Computed values

When tetragonal PbTiO3 (P4mm) (-1% biaxial strain in the (001) plane) is calculated with PBE (remark: doubtful: it relaxed to a cell whose proportions differ from the given one's by over 8%), the total energy per atom referenced to zero strain is 1.405 meV/atom and the ⟨σ∥⟩ (tension positive) is -1.647 GPa. When trigonal AlB2N2P (P3m1, no. 156) (ε_biax = -2% in the (0001) plane) is calculated with BLYP, the total energy per atom referenced to zero strain is 11.31 meV/atom and the ⟨σ∥⟩ (tension positive) is -9.269 GPa. We ran r2SCAN+D3(BJ) on zinc-blende aluminium phosphide (ε_biax = +1.6% in the (110) plane) and found that its total energy per atom referenced to zero strain is 6.126 meV/atom and its ⟨σ∥⟩ (tension positive) is 3.003 GPa. We ran PBE+D3(BJ) on rock-salt CaS (Fm-3m) (+1.6% biaxial strain in the (001) plane) and found that its total energy per atom referenced to zero strain is 4.866 meV/atom and its ⟨σ∥⟩ (tension positive) is 2.290 GPa. When zinc-blende GaAs (F-43m) (+3% biaxial strain in the (111) plane) is calculated with GFN1-xTB (tight binding), the total energy per atom referenced to zero strain is 14.63 meV/atom and the ⟨σ∥⟩ (tension positive) is 3.119 GPa. When MgO (Fm-3m) (+2.4% biaxial strain in the (001) plane, other dimensions held) is calculated with PET-OMAD-S (machine-learned potential), the total energy per atom referenced to zero strain is 11.80 meV/atom and the ⟨σ∥⟩ (tension positive) is 7.725 GPa. When white tin (tin) (ε_biax = -0.8% in the (001) plane) is calculated with GFN1-xTB (tight binding), the total energy per atom referenced to zero strain is 2.364 meV/atom and the ⟨σ∥⟩ (tension positive) is -2.157 GPa. We ran r2SCAN on Si2GeSn (P-4m2) (+2% biaxial strain in the (001) plane) and found that its total energy per atom referenced to zero strain is 7.495 meV/atom and its ⟨σ∥⟩ (tension positive) is 2.473 GPa. We ran PET-MAD-S 1.6+D3(BJ) (machine-learned potential) on wurtzite indium(III) nitride ((0001) in-plane biaxial strain of +4.5%, no out-of-plane cell relaxation) and found that its total energy per atom referenced to zero strain is 58.92 meV/atom and its ⟨σ∥⟩ (tension positive) is 12.26 GPa. We ran PET-OMat-S+D3(BJ) (machine-learned potential) on trigonal Al2PAs (P3m1, no. 156) (ε_biax = -2.4% in the (11-20) plane) and found that its total energy per atom referenced to zero strain is 11.85 meV/atom and its ⟨σ∥⟩ (tension positive) is -3.599 GPa. We ran MACE-MPA-0 (machine-learned potential) on rhombohedral NaNCO (R3m, no. 160) (ε_biax = -1.5% in the (0001) plane) and found that its total energy per atom referenced to zero strain is 0.875 meV/atom and its ⟨σ∥⟩ (tension positive) is -0.639 GPa. When PtS (P42/mmc) (-1% biaxial strain in the (001) plane) is calculated with PET-OMat-S (machine-learned potential), the total energy per atom referenced to zero strain is 1.459 meV/atom and the ⟨σ∥⟩ (tension positive) is -1.259 GPa. We ran r2SCAN on trigonal GaAlP2 (P3m1, no. 156) (ε_biax = -1% in the (0001) plane) and found that its total energy per atom referenced to zero strain is 2.768 meV/atom and its ⟨σ∥⟩ (tension positive) is -2.152 GPa. When Mg2Si (Fm-3m) (-1.6% biaxial strain in the (001) plane) is calculated with PET-MAD-S 1.6+D3(BJ) (machine-learned potential), the total energy per atom referenced to zero strain is 5.053 meV/atom and the ⟨σ∥⟩ (tension positive) is -2.498 GPa. We ran r2SCAN on tetragonal calcium acetylide (I4/mmm, no. 139) (ε_biax = +0.8% in the (100) plane) and found that its total energy per atom referenced to zero strain is 1.011 meV/atom and its ⟨σ∥⟩ (tension positive) is 1.356 GPa. We ran PBE on tetragonal silicon disulfide (I-42d, no. 122) (ε_biax = -1.5% in the (001) plane) and found that its total energy per atom referenced to zero strain is 0.955 meV/atom and its ⟨σ∥⟩ (tension positive) is -0.366 GPa. We ran PET-OMAD-S (machine-learned potential) on InAl2P2As (I-4m2) (-1.5% biaxial strain in the (001) plane) and found that its total energy per atom referenced to zero strain is 3.190 meV/atom and its ⟨σ∥⟩ (tension positive) is -1.513 GPa. We ran PBEsol on marcasite-type FeSe2 (Pnnm) (+2% uniaxial strain along [001]) and found that its total energy per atom referenced to zero strain is 4.161 meV/atom and its uniaxial stress (tension positive) is 4.279 GPa. We ran GFN1-xTB (tight binding) on orthorhombic B2NP (Amm2, no. 38) (under uniaxial strain of -3% in the [100] direction) and found that its total energy per atom referenced to zero strain is 13.51 meV/atom and its uniaxial stress (tension positive) is -13.90 GPa. When rock-salt ScN (Fm-3m) (+1.5% biaxial strain in the (001) plane) is calculated with r2SCAN, the total energy per atom referenced to zero strain is 7.072 meV/atom and the ⟨σ∥⟩ (tension positive) is 6.394 GPa. When sphalerite-type cadmium telluride (under uniaxial strain of +1.6% in the [110] direction) is calculated with r2SCAN+D3(BJ), the total energy per atom referenced to zero strain is 1.046 meV/atom and the uniaxial stress (tension positive) is 0.615 GPa. We ran Stillinger-Weber (force field) on zinc-blende ZnSe (F-43m, no. 216) ((001) in-plane biaxial strain of +2.4%, no out-of-plane cell relaxation) and found that its total energy per atom referenced to zero strain is 11.70 meV/atom and its ⟨σ∥⟩ (tension positive) is 3.393 GPa. When orthorhombic silicon carbide (Cmmm, no. 65) (+6.75% [010]/[100] shear strain) is calculated with GFN1-xTB (tight binding), the total energy per atom referenced to zero strain is 2.981 meV/atom and the shear stress τ is 0.951 GPa. When zinc-blende SiGe (ε_biax = -0.8% in the (001) plane) is calculated with r2SCAN, the total energy per atom referenced to zero strain is 1.472 meV/atom and the ⟨σ∥⟩ (tension positive) is -1.361 GPa.